compound & space group & case & functional & remark & DOS within ~0.4 eV of EF [states/eV per atom] \\
\hline
tetragonal In2ZnY & P4/mmm & substitutional lanthanum on the yttrium site, 1 in 8 & DFT-PBEsol & - & 0.385 \\
Hf3AlN & Cmcm & Se substituting for N, 1 in 6 & DFT-PBEsol & - & 0.492 \\
hexagonal Ga5InSr3Ba2 & P-6m2 & substitutional cadmium on the gallium site (3-fold site), 1 in 20 & DFT-HSE06 & - & 0.477 \\
tetragonal ZrYAs & I4/mmm & - & DFT-PBEsol & - & 0.806 \\
tetragonal Bi2Hf & P4/nmm & - & DFT-r2SCAN & doubtful & 0.334 \\
orthorhombic Ga4InCu3Y2 & C222 & substitutional tin on the gallium site (site 1 of 3), 1 in 12 & DFT (LDA) & - & 0.351 \\
Ta2W2SSe7 & P3m1 & - & r2SCAN+rVV10 & - & 0.346 \\
Ni6Cu4AlGa & C2/m & - & WC & - & 0.501 \\